formula	space group	case	method	remark	result
Zn7S6Se	R3m	-	HSE06	-	theoretical maximum bandgap in the neighbourhood of the Fermi energy 2.797 eV; theoretical HOMO-LUMO gap 2.797 eV
PbSn2S2Se	Cmc2_1	(110) surface, slab thickness = 17.0 Å	HISS	doubtful: the cells may differ in a second way, such as a distortion that only some of them made, so their differences needn't come from the stated change	theoretical bandgap 1.73 eV
Y2Pt6P	R-3m	(0001) surface, slab thickness = 17.0 Å	PET-OMAD-S (machine-learned potential)	-	surface formation energy 1.07 J/m²
Mg2In3MnS8	R-3m	-	r2SCAN	-	near-Fermi-level density of states (DOS, window half-width ≈ 0.4 eV) 0.145 states/eV per atom; degree of spin polarisation around E_F 99.70 %; largest atomic spin magnetic moment 4.004 μB
CaOBr	-	Cl substituting for Br in a sheet, 1 in 8	HSE06	doubtful	IP 8.23 eV
LaIrRhAs2	Cmme	P atom occupying an As lattice site (4-fold site), on 1 of 12 sublattice sites	r2SCAN+SOC	doubtful: it includes the strain energy of another functional's geometry	substitutional energy -0.67 eV
Mn2Fe2CoPd2Ni	Fmmm	-	MACE-MPA-0 (machine-learned potential)	-	bulk modulus B 149 GPa
monoclinic Y2O3	-	Ta atom occupying an Y lattice site (site 2 of 3), on 1 of 18 sublattice sites	r2SCAN	-	net spin magnetisation per cell 2 μB; largest atomic spin magnetic moment 0.783 μB